First-principles data

| formula | case | method | remark | result |
|---|---|---|---|---|
| the reaction MoO2I2* → MoOI2* + O* on Si-terminated Mo5Si3(110) | - | rev-vdW-DF2 | this method puts whole depositions too far uphill | reaction energy for separately adsorbed reactants and products -1.10 eV |
| β-Si3N4(0001) with 6.0 NH2 and 6.0 NH per nm² | reaction N-H* + Si(nPr)Cl3 → N-Si(nPr)Cl2* + HCl (first ligand exchange), 1.50 nm² cell | transition-state theory on r2SCAN+rVV10 | this method missed its lab check on barriers | common logarithm of the rate constant in s⁻¹ for the adsorbed reactant to cross the barrier at 300 °C 7.1; common logarithm of the rate constant in s⁻¹ for the adsorbed reactant to cross the barrier at 400 °C 7.8 |